DFT results

| formula | symmetry | system | functional | remark | result |
|---|---|---|---|---|---|
| orthorhombic Ta2NbWS8 | Pmm2, No. 25 | Br-on-S substitution (site 4 of 4), sublattice concentration 1/32 | optB88-vdW | - | density of states within about 0.4 eV of the Fermi level 0.501 states/eV per atom |
| tetragonal Pt8In2P | P4/mmm, No. 123 | neutral In-on-Pt antisite (site 3 of 3), 33 atoms/cell | PBEsol | - | density of states within about 0.4 eV of the Fermi level 0.311 states/eV per atom |
| TiS | P63/mmc | Br substituting for S, 1 in 18 | optB88-vdW | - | density of states within about 0.4 eV of the Fermi level 0.692 states/eV per atom |
| tetragonal HfNi4P2 | P42/mnm, No. 136 | - | HSE06 | - | density of states within about 0.4 eV of the Fermi level 0.476 states/eV per atom |
| monoclinic Mo2Ru2CN | Pm, No. 6 | neutral N-on-Ru antisite (next to 2 C and 1 N), 36 atoms/cell | TM | - | density of states within about 0.4 eV of the Fermi level 0.621 states/eV per atom |
| rhombohedral Ag6Al | R-3, No. 148 | - | r2SCAN-L | - | density of states within about 0.4 eV of the Fermi level 0.289 states/eV per atom |
| tetragonal Ca2Pt3NiGe4 | P-4m2, No. 115 | neutral Pt vacancy (4-fold site), 30 atoms/cell | r²SCAN | - | density of states within about 0.4 eV of the Fermi level 0.467 states/eV per atom |
| monoclinic SnPt11Al4 | Pm, No. 6 | dopants on mutually distant sites | r2SCAN+SOC | - | density of states within about 0.4 eV of the Fermi level 0.240 states/eV per atom |
| cubic Nb3Au | Pm-3n, No. 223 | La-on-Nb substitution, dopant: La, 4.17% | HSE06 | - | density of states within about 0.4 eV of the Fermi level 0.804 states/eV per atom |
| tetragonal LaCoAs2 | P4/nmm, No. 129 | - | PBEsol | - | density of states within about 0.4 eV of the Fermi level 0.665 states/eV per atom; spin polarisation near the Fermi level 11.85 %; largest spin moment on one atom 0.342 μB |
| C15 ScAl2 | Fd-3m | - | PBEsol | - | density of states within about 0.4 eV of the Fermi level 0.546 states/eV per atom |
| tetragonal Au9AgIn2 | P4/mmm, No. 123 | neutral In self-interstitial, 24 atoms/cell | r2SCAN+SOC | - | density of states within about 0.4 eV of the Fermi level 0.307 states/eV per atom |
| rhombohedral TaWS4 | R3m, No. 160 | neutral Ta-on-W antisite, 24 atoms/cell | GAM | - | density of states within about 0.4 eV of the Fermi level 0.445 states/eV per atom |
| tetragonal ordered SrGa0.5Al3.5 | P-4m2, No. 115 | Ge-on-Ga substitution, sublattice concentration 1/4 | BEEF-vdW | - | density of states within about 0.4 eV of the Fermi level 0.270 states/eV per atom |
| trigonal Mg3Pd4In2 | P-3m1, No. 164 | - | PBEsol | - | density of states within about 0.4 eV of the Fermi level 0.373 states/eV per atom |
| Cs2BiF6 | P-3m1 | neutral Cs vacancy, 27-atom cell | MS0 | doubtful: the average over energy may be far from the value at the Fermi level itself, and can even change the other way | density of states within about 0.4 eV of the Fermi level 0.316 states/eV per atom |
| C15 Mg2Th | - | neutral Th-on-Mg antisite, 24 atoms/cell | MS-PBEl | - | density of states within about 0.4 eV of the Fermi level 1.008 states/eV per atom |
| rhombohedral silver bismuth ditelluride | R-3m, No. 166 | I-on-Te substitution, sublattice concentration 1/14 | HSE06 | doubtful | density of states within about 0.4 eV of the Fermi level 0.214 states/eV per atom |
| triclinic TaWMo4P6 | P1, No. 1 | - | r2SCAN+D3(BJ) | - | density of states within about 0.4 eV of the Fermi level 0.418 states/eV per atom |
| CoPtNi2Si5 | P3m1 | Ge substituting for Si (site 5 of 5), 1 in 20 | r²SCAN | - | density of states within about 0.4 eV of the Fermi level 0.362 states/eV per atom |
| tetragonal Ba2Au3Sn4Ge | P-4m2, No. 115 | - | AM05 | - | density of states within about 0.4 eV of the Fermi level 0.374 states/eV per atom |
| L10 MnPd | P4/mmm | Mg substituting for Mn, 1 in 16 | r2SCAN+rVV10 | - | density of states within about 0.4 eV of the Fermi level 0.317 states/eV per atom; spin polarisation near the Fermi level -1.24 %; net spin moment of the cell 4.562 μB; largest spin moment on one atom 4.260 μB |
| monoclinic Cu3Ag6Pd3Sn4 | Cm, No. 8 | - | BLYP | - | density of states within about 0.4 eV of the Fermi level 0.330 states/eV per atom |
| CsCl-type cobalt monosilicide | - | Zn-on-Co substitution, dopant: Zn, 6.25% | PBEsol | - | density of states within about 0.4 eV of the Fermi level 0.716 states/eV per atom; spin polarisation near the Fermi level -21.96 %; net spin moment of the cell 4.788 μB; largest spin moment on one atom 0.483 μB |